Calculated properties

| Formula | Space group | Functional | Result |
|---|---|---|---|
| Sn<sub>4</sub>V | Im-3m | DFT-r2SCAN | main component V<sub>zz</sub> of the EFG tensor at V 0.02 ×10²¹ V/m²; main component V<sub>zz</sub> of the EFG tensor at Sn -22.4 ×10²¹ V/m²; asymmetry parameter η of the Sn EFG tensor 0.00 |
| Al<sub>5</sub>Ca<sub>3</sub> | P6<sub>3</sub>/mmc | DFT-r2SCAN | DOS at E<sub>F</sub> 0.31 per eV per atom |